We ran r2SCAN meta-GGA on silicon (space group Fd-3m) substitutionally doped with carbon to 2.3×10²⁰ atoms/cm³ (0.463 atomic percent) (periodically repeated neutral dopants, lattice constants fixed at the undoped r2SCAN values, no SOC) (remark: not checked against measurements) and found that its EV(doped) − EV(undoped) with the host cores aligned is 0.000 eV, its remaining spectral weight at the top of the valence band is 98 %, its fraction of the valence band edge state on carbon is 0.4 %, its shift of the conduction band minimum on doping, referenced to the host atomic cores is 0.003 eV, its fraction of spectral weight preserved at the conduction band edge is 99 % and its CBM weight on C is 0.4 %.

We ran LAK on r²SCAN geometries on Si-doped InP (F-43m, 7.3×10²⁰ cm⁻³, 3.7% of P sites substituted) (periodic impurity array (q = 0), undoped r2SCAN+rVV10 latt. params., w/o SOC) (remark: not checked against measurements) and found that its EV(doped) − EV(undoped) with the host cores aligned is 0.209 eV, its remaining spectral weight at the top of the valence band is 78 %, its fraction of the valence band edge state on silicon is 9.9 %, its shift of the conduction band minimum on doping, referenced to the host atomic cores is 0.081 eV, its fraction of spectral weight preserved at the conduction band edge is 96 % and its CBM weight on Si is 0.7 %.

We ran r2SCAN meta-GGA on GaN (P63mc) with Zn on 1.39% of the Ga sites (6.1×10²⁰ cm⁻³) (periodic array of neutral dopants, at the undoped r2SCAN lattice, no spin-orbit coupling) (remark: not checked against measurements) and found that its EV(doped) − EV(undoped) with the host cores aligned is 0.096 eV, its remaining spectral weight at the top of the valence band is 80 %, its fraction of the valence band edge state on zinc is 4.2 %, its shift of the conduction band minimum on doping, referenced to the host atomic cores is 0.035 eV, its fraction of spectral weight preserved at the conduction band edge is 100 % and its CBM weight on Zn is 0.4 %.

We ran LAK on r²SCAN geometries on bulk GaAs (F-43m) in which C substitutes for 6.25% of the As (N_C = 1.4×10²¹ cm⁻³) (periodically repeated neutral dopants, lattice constants fixed at the undoped r2SCAN values, no SOC) (remark: not checked against measurements) and found that its EV(doped) − EV(undoped) with the host cores aligned is 0.064 eV, its remaining spectral weight at the top of the valence band is 96 %, its fraction of the valence band edge state on carbon is 3.6 %, its shift of the conduction band minimum on doping, referenced to the host atomic cores is -0.214 eV, its fraction of spectral weight preserved at the conduction band edge is 91 % and its CBM weight on C is 4.7 %.

We ran HSE06 on r²SCAN geometries on bulk SiGe (F-43m) in which N substitutes for 6.25% of the Si (N_N = 1.5×10²¹ cm⁻³) (atomically ordered alloy, neutral dopants on a regular lattice, r2SCAN cell of the dopant-free crystal, SOC off) (remark: not checked against measurements; its carriers are neither clearly free nor bound) and found that its EV(doped) − EV(undoped) with the host cores aligned is -0.103 eV, its remaining spectral weight at the top of the valence band is 88 %, its fraction of the valence band edge state on nitrogen is 3.3 % and its valence-band-edge spin splitting ΔEv (minority − majority) is 0.012 eV.

We ran LAK on r²SCAN geometries on Te-doped InP (F-43m, 7.3×10²⁰ cm⁻³, 3.7% of P sites substituted) (periodic impurity array (q = 0), undoped r2SCAN+rVV10 latt. params., w/o SOC) (remark: not checked against measurements) and found that its EV(doped) − EV(undoped) with the host cores aligned is -0.047 eV, its remaining spectral weight at the top of the valence band is 99 %, its fraction of the valence band edge state on tellurium is 3.2 %, its shift of the conduction band minimum on doping, referenced to the host atomic cores is -0.033 eV, its fraction of spectral weight preserved at the conduction band edge is 98 % and its CBM weight on Te is 0.9 %.

When SiGe (F-43m) with Tl on 1.56% of the Ge sites (3.7×10²⁰ cm⁻³) (ordered alloy, periodic array of neutral dopants, at the undoped r2SCAN lattice, no spin-orbit coupling) is calculated with r2SCAN meta-GGA (remark: not checked against measurements), the EV(doped) − EV(undoped) with the host cores aligned is 0.132 eV, the remaining spectral weight at the top of the valence band is 84 %, the fraction of the valence band edge state on thallium is 5.7 %, the shift of the conduction band minimum on doping, referenced to the host atomic cores is 0.027 eV, the fraction of spectral weight preserved at the conduction band edge is 99 % and the CBM weight on Tl is 0.6 %.

We ran HSE06 on r²SCAN geometries on O-doped InAs (F-43m, 6.6×10²⁰ cm⁻³, 3.7% of As sites substituted) (periodic impurity array (q = 0), undoped r2SCAN+rVV10 latt. params., w/o SOC) (remark: not checked against measurements; its carriers are neither clearly free nor bound) and found that its EV(doped) − EV(undoped) with the host cores aligned is -0.063 eV, its remaining spectral weight at the top of the valence band is 91 % and its fraction of the valence band edge state on oxygen is 0.7 %.

We ran TASK on r²SCAN geometries on Ga-substituted 3C-SiC (F-43m, 0.926% of the C sublattice, dopant concentration 4.5×10²⁰ cm⁻³) (periodically repeated neutral dopants, lattice constants fixed at the undoped r2SCAN values, no SOC) (remark: not checked against measurements) and found that its EV(doped) − EV(undoped) with the host cores aligned is -0.074 eV, its remaining spectral weight at the top of the valence band is 85 %, its fraction of the valence band edge state on gallium is 0.8 %, its valence-band-edge spin splitting ΔEv (minority − majority) is 0.010 eV, its shift of the conduction band minimum on doping, referenced to the host atomic cores is 0.009 eV and its fraction of spectral weight preserved at the conduction band edge is 99 %.

When bulk SiGe (F-43m) in which In substitutes for 6.25% of the Ge (N_In = 1.5×10²¹ cm⁻³) (atomically ordered alloy, neutral dopants on a regular lattice, r2SCAN cell of the dopant-free crystal, SOC off) is calculated with r2SCAN meta-GGA (remark: not checked against measurements), the EV(doped) − EV(undoped) with the host cores aligned is 0.257 eV, the remaining spectral weight at the top of the valence band is 88 %, the fraction of the valence band edge state on indium is 8.4 %, the shift of the conduction band minimum on doping, referenced to the host atomic cores is 0.110 eV, the fraction of spectral weight preserved at the conduction band edge is 97 % and the CBM weight on In is 3.2 %.

We ran LAK on r²SCAN geometries on P6_3mc ZnO with a substitutional Ti_Zn concentration of 8.8×10²⁰ cm⁻³ (2.08% of Zn sites) (periodically repeated neutral dopants, lattice constants fixed at the undoped r2SCAN values, no SOC) (remark: not checked against measurements) and found that its EV(doped) − EV(undoped) with the host cores aligned is -0.016 eV, its remaining spectral weight at the top of the valence band is 85 %, its fraction of the valence band edge state on titanium is 0.1 %, its shift of the conduction band minimum on doping, referenced to the host atomic cores is -0.012 eV, its fraction of spectral weight preserved at the conduction band edge is 99 % and its CBM weight on Ti is 0.6 %.

When R3m InGaZnO4 with Zr substituted for 6.25% of the Zn atoms (7.7×10²⁰ cm⁻³) (crystalline, separate Ga and Zn layers, periodic dopants (q = 0), undoped r2SCAN cell, w/o SOC) is calculated with r2SCAN meta-GGA (remark: not checked against measurements), the EV(doped) − EV(undoped) with the host cores aligned is -0.082 eV, the remaining spectral weight at the top of the valence band is 80 %, the fraction of the valence band edge state on zirconium is 0.1 %, the shift of the conduction band minimum on doping, referenced to the host atomic cores is -0.032 eV, the fraction of spectral weight preserved at the conduction band edge is 99 % and the CBM weight on Zr is 0.4 %.

When SiGe (F-43m) with N on 3.12% of the Si sites (7.3×10²⁰ cm⁻³) (ordered alloy, periodic array of neutral dopants, at the undoped r2SCAN lattice, no spin-orbit coupling) is calculated with TASK on r²SCAN geometries (remark: not checked against measurements), the EV(doped) − EV(undoped) with the host cores aligned is -0.057 eV, the remaining spectral weight at the top of the valence band is 94 %, the fraction of the valence band edge state on nitrogen is 2.0 %, the shift of the conduction band minimum on doping, referenced to the host atomic cores is 0.010 eV, the fraction of spectral weight preserved at the conduction band edge is 58 % and the CBM weight on N is 3.7 %.

When heavily doped InGaZnO4 (R3m) in which 1.4×10²¹ titanium atoms per cm³ replace 11.1% of the gallium atoms (crystalline, separate Ga and Zn layers, periodic dopants (q = 0), undoped r2SCAN cell, w/o SOC) is calculated with TASK on r²SCAN geometries (remark: not checked against measurements; dopant states pin the Fermi level, so the carrier count is an estimate), the EV(doped) − EV(undoped) with the host cores aligned is -0.072 eV, the remaining spectral weight at the top of the valence band is 97 %, the fraction of the valence band edge state on titanium is 0.4 %, the shift of the conduction band minimum on doping, referenced to the host atomic cores is 0.045 eV, the fraction of spectral weight preserved at the conduction band edge is 97 % and the CBM weight on Ti is 0.7 %.

When the 4H polytype of SiC (P6₃mc) with arsenic substituted for 2.78% of its silicon atoms (1.3×10²¹ dopants per cm³) (neutral impurity under periodic boundary conditions, cubic-like (k) site surrounded by 4 C, site-symmetry group 3m, cell held at the undoped r2SCAN lattice, without spin-orbit coupling) is calculated with HSE06 on r²SCAN geometries (remark: not checked against measurements; another form is close in energy, and other methods may prefer it), the EV(doped) − EV(undoped) with the host cores aligned is -0.042 eV, the remaining spectral weight at the top of the valence band is 99 %, the fraction of the valence band edge state on arsenic is 0.4 %, the shift of the conduction band minimum on doping, referenced to the host atomic cores is -0.092 eV, the fraction of spectral weight preserved at the conduction band edge is 99 % and the CBM weight on As is 3.4 %.

When heavily Al-doped Si3Ge (P-4m2) with 0.694% substitution on the Si sublattice (2.5×10²⁰ cm⁻³) (ordered alloy, periodic array of neutral dopants, site beside 2 Si and 2 Ge, at the undoped r2SCAN lattice, site symmetry mm2, no spin-orbit coupling) is calculated with r2SCAN meta-GGA (remark: not checked against measurements; another form is close in energy, and other methods may prefer it), the EV(doped) − EV(undoped) with the host cores aligned is 0.055 eV, the remaining spectral weight at the top of the valence band is 92 %, the fraction of the valence band edge state on aluminum is 1.4 %, the shift of the conduction band minimum on doping, referenced to the host atomic cores is 0.018 eV, the fraction of spectral weight preserved at the conduction band edge is 99 % and the CBM weight on Al is 0.3 %.

We ran r2SCAN meta-GGA on P-doped Si3Ge (P-4m2) with 4.17% of the Si sites substituted (1.5×10²¹ cm⁻³) (ordered alloy, periodic array of neutral dopants, site beside 4 Si, at the undoped r2SCAN lattice, site symmetry -42m, no spin-orbit coupling) (remark: not checked against measurements; another form is close in energy, and other methods may prefer it) and found that its EV(doped) − EV(undoped) with the host cores aligned is -0.101 eV, its remaining spectral weight at the top of the valence band is 98 %, its fraction of the valence band edge state on phosphorus is 2.5 %, its shift of the conduction band minimum on doping, referenced to the host atomic cores is -0.045 eV, its fraction of spectral weight preserved at the conduction band edge is 100 % and its CBM weight on P is 2.1 %.

When germanium (space group Fd-3m) substitutionally doped with boron to 3.4×10²⁰ atoms/cm³ (0.781 atomic percent) (periodically repeated neutral dopants, lattice constants fixed at the undoped r2SCAN values, no SOC, L-point conduction band edge) is calculated with LAK on r²SCAN geometries (remark: not checked against measurements), the EV(doped) − EV(undoped) with the host cores aligned is 0.031 eV, the remaining spectral weight at the top of the valence band is 99 %, the fraction of the valence band edge state on boron is 0.7 %, the shift of the conduction band minimum on doping, referenced to the host atomic cores is 0.012 eV, the fraction of spectral weight preserved at the conduction band edge is 99 % and the CBM weight on B is 0.6 %.

When silicon (space group Fd-3m) substitutionally doped with tin to 9.2×10²⁰ atoms/cm³ (1.85 atomic percent) (periodically repeated neutral dopants, lattice constants fixed at the undoped r2SCAN values, no SOC) is calculated with LAK on r²SCAN geometries (remark: not checked against measurements), the EV(doped) − EV(undoped) with the host cores aligned is 0.073 eV, the remaining spectral weight at the top of the valence band is 94 %, the fraction of the valence band edge state on tin is 7.6 %, the shift of the conduction band minimum on doping, referenced to the host atomic cores is 0.003 eV, the fraction of spectral weight preserved at the conduction band edge is 99 % and the CBM weight on Sn is 2.4 %.

We ran LAK on r²SCAN geometries on Mo-doped SnO2 (P42/mnm, 6.25% of Sn sites substituted, 1.7×10²¹ cm⁻³) (periodically repeated neutral dopants, lattice constants fixed at the undoped r2SCAN values, no SOC) (remark: not checked against measurements) and found that its EV(doped) − EV(undoped) with the host cores aligned is 0.005 eV, its remaining spectral weight at the top of the valence band is 100 %, its fraction of the valence band edge state on molybdenum is 0.0 %, its valence-band-edge spin splitting ΔEv (minority − majority) is 0.009 eV, its shift of the conduction band minimum on doping, referenced to the host atomic cores is 0.219 eV and its fraction of spectral weight preserved at the conduction band edge is 94 %.

When Hf-doped SnO2 (P42/mnm, 3.12% of Sn sites substituted, 8.6×10²⁰ cm⁻³) (periodically repeated neutral dopants, lattice constants fixed at the undoped r2SCAN values, no SOC) is calculated with TASK on r²SCAN geometries (remark: not checked against measurements), the EV(doped) − EV(undoped) with the host cores aligned is -0.001 eV, the remaining spectral weight at the top of the valence band is 100 %, the fraction of the valence band edge state on hafnium is 0.0 %, the shift of the conduction band minimum on doping, referenced to the host atomic cores is 0.118 eV, the fraction of spectral weight preserved at the conduction band edge is 97 % and the CBM weight on Hf is 0.6 %.

We ran LAK on r²SCAN+rVV10 geometries on 2H-WSe2 (P63/mmc) with Re on 4.17% of the W sites (6.7×10²⁰ cm⁻³) (bulk layered crystal, periodic array of neutral dopants, at the undoped r2SCAN+rVV10 lattice, site symmetry mm2, no spin-orbit coupling) (remark: not checked against measurements; another form is close in energy, and other methods may prefer it) and found that its EV(doped) − EV(undoped) with the host cores aligned is -0.034 eV, its remaining spectral weight at the top of the valence band is 96 %, its fraction of the valence band edge state on rhenium is 4.7 %, its valence-band-edge spin splitting ΔEv (minority − majority) is 0.054 eV, its shift of the conduction band minimum on doping, referenced to the host atomic cores is -0.011 eV and its fraction of spectral weight preserved at the conduction band edge is 84 %.

We ran TASK on r²SCAN geometries on Ti-doped SnO2 (P42/mnm, 6.25% of Sn sites substituted, 1.7×10²¹ cm⁻³) (periodically repeated neutral dopants, lattice constants fixed at the undoped r2SCAN values, no SOC) (remark: not checked against measurements) and found that its EV(doped) − EV(undoped) with the host cores aligned is 0.053 eV, its remaining spectral weight at the top of the valence band is 99 %, its fraction of the valence band edge state on titanium is 0.0 %, its shift of the conduction band minimum on doping, referenced to the host atomic cores is 0.219 eV, its fraction of spectral weight preserved at the conduction band edge is 92 % and its CBM weight on Ti is 1.2 %.

We ran LAK on r²SCAN geometries on SiGe (F-43m) with C on 3.7% of the Ge sites (8.7×10²⁰ cm⁻³) (ordered alloy, periodic array of neutral dopants, at the undoped r2SCAN lattice, no spin-orbit coupling) (remark: not checked against measurements) and found that its EV(doped) − EV(undoped) with the host cores aligned is -0.007 eV, its remaining spectral weight at the top of the valence band is 96 %, its fraction of the valence band edge state on carbon is 1.1 %, its shift of the conduction band minimum on doping, referenced to the host atomic cores is -0.071 eV, its fraction of spectral weight preserved at the conduction band edge is 71 % and its CBM weight on C is 7.2 %.

When 4H-SiC (P63mc) at a substitutional P doping level of 7.6×10²⁰/cm³ (1.56% of Si lattice sites) (neutral impurity under periodic boundary conditions, cubic-like (k) site surrounded by 4 C, site-symmetry group 3m, cell held at the undoped r2SCAN lattice, without spin-orbit coupling) is calculated with r2SCAN meta-GGA (remark: not checked against measurements; another form is close in energy, and other methods may prefer it), the EV(doped) − EV(undoped) with the host cores aligned is -0.022 eV, the remaining spectral weight at the top of the valence band is 98 %, the fraction of the valence band edge state on phosphorus is 0.3 %, the shift of the conduction band minimum on doping, referenced to the host atomic cores is -0.044 eV, the fraction of spectral weight preserved at the conduction band edge is 96 % and the CBM weight on P is 2.8 %.

When Sb-doped SiGe (F-43m, 8.7×10²⁰ cm⁻³, 3.7% of Ge sites substituted) (atomically ordered alloy, neutral dopants on a regular lattice, r2SCAN cell of the dopant-free crystal, SOC off) is calculated with r2SCAN meta-GGA (remark: not checked against measurements), the EV(doped) − EV(undoped) with the host cores aligned is -0.050 eV, the remaining spectral weight at the top of the valence band is 100 %, the fraction of the valence band edge state on antimony is 2.9 %, the shift of the conduction band minimum on doping, referenced to the host atomic cores is -0.065 eV, the fraction of spectral weight preserved at the conduction band edge is 99 % and the CBM weight on Sb is 4.8 %.

When heavily gallium-doped ZnO (P63mc, 2.78% of the zinc replaced, 1.2×10²¹ dopant atoms/cm³) (periodically repeated neutral dopants, lattice constants fixed at the undoped r2SCAN values, no SOC) is calculated with HSE06 on r²SCAN geometries (remark: not checked against measurements), the EV(doped) − EV(undoped) with the host cores aligned is -0.032 eV, the remaining spectral weight at the top of the valence band is 92 %, the fraction of the valence band edge state on gallium is 0.1 %, the shift of the conduction band minimum on doping, referenced to the host atomic cores is -0.205 eV, the fraction of spectral weight preserved at the conduction band edge is 99 % and the CBM weight on Ga is 2.4 %.

We ran r2SCAN meta-GGA on Si (Fd-3m) with As on 1.56% of the Si sites (7.7×10²⁰ cm⁻³) (periodic array of neutral dopants, at the undoped r2SCAN lattice, no spin-orbit coupling) (remark: not checked against measurements) and found that its EV(doped) − EV(undoped) with the host cores aligned is -0.052 eV, its remaining spectral weight at the top of the valence band is 99 %, its fraction of the valence band edge state on arsenic is 1.6 %, its shift of the conduction band minimum on doping, referenced to the host atomic cores is -0.065 eV, its fraction of spectral weight preserved at the conduction band edge is 94 % and its CBM weight on As is 4.2 %.

We ran TASK on r²SCAN+rVV10 geometries on hexagonal 2H-MoSe2 (P63/mmc) with Se sites 1.56% occupied by P (5.0×10²⁰ dopants/cm³) (bulk layered compound, periodic impurities in the neutral charge state, lattice vectors from r2SCAN+rVV10 before doping, SOC off) (remark: not checked against measurements) and found that its EV(doped) − EV(undoped) with the host cores aligned is 0.093 eV, its remaining spectral weight at the top of the valence band is 90 %, its fraction of the valence band edge state on phosphorus is 4.0 %, its shift of the conduction band minimum on doping, referenced to the host atomic cores is 0.022 eV, its fraction of spectral weight preserved at the conduction band edge is 98 % and its CBM weight on P is 0.2 %.

We ran LAK on r²SCAN geometries on P6_3mc ZnO with a substitutional Ga_Zn concentration of 5.9×10²⁰ cm⁻³ (1.39% of Zn sites) (periodically repeated neutral dopants, lattice constants fixed at the undoped r2SCAN values, no SOC) (remark: not checked against measurements) and found that its EV(doped) − EV(undoped) with the host cores aligned is -0.023 eV, its remaining spectral weight at the top of the valence band is 97 %, its fraction of the valence band edge state on gallium is 0.0 %, its shift of the conduction band minimum on doping, referenced to the host atomic cores is -0.046 eV, its fraction of spectral weight preserved at the conduction band edge is 99 % and its CBM weight on Ga is 1.3 %.

When Te-doped GaAs (F-43m, 3.4×10²⁰ cm⁻³, 1.56% of As sites substituted) (periodically repeated neutral dopants, lattice constants fixed at the undoped r2SCAN values, no SOC) is calculated with LAK on r²SCAN geometries (remark: not checked against measurements), the EV(doped) − EV(undoped) with the host cores aligned is -0.026 eV, the remaining spectral weight at the top of the valence band is 99 %, the fraction of the valence band edge state on tellurium is 1.2 %, the shift of the conduction band minimum on doping, referenced to the host atomic cores is -0.018 eV, the fraction of spectral weight preserved at the conduction band edge is 99 % and the CBM weight on Te is 0.4 %.

We ran LAK on r²SCAN geometries on C-doped InP (F-43m, 6.1×10²⁰ cm⁻³, 3.12% of P sites substituted) (periodic impurity array (q = 0), undoped r2SCAN+rVV10 latt. params., w/o SOC) (remark: not checked against measurements) and found that its EV(doped) − EV(undoped) with the host cores aligned is 0.053 eV, its remaining spectral weight at the top of the valence band is 99 %, its fraction of the valence band edge state on carbon is 3.0 %, its shift of the conduction band minimum on doping, referenced to the host atomic cores is -0.079 eV, its fraction of spectral weight preserved at the conduction band edge is 94 % and its CBM weight on C is 2.7 %.